## monoclinic PdPt2Ni12 (C2/m)
DFT (PBEsol) results
remark: doubtful: it includes the strain energy of another functional's geometry
enthalpy of mixing ΔH_mix from the R-3m end members PdNi4 and PtNi4: -2.475 meV/atom